DFT results

Compound & Method & Remark & Refractive index n & Δn \\
\hline
K2NiF4-type strontium orthotitanate & r²SCAN0 & of the electrons alone, at long wavelengths & 2.00 & 0.0220 \\